Simulation summary

Hg2In2ClF [Pmc21] was studied in r2SCAN+rVV10, where its atomic volume equals 23.8 A^3/atom.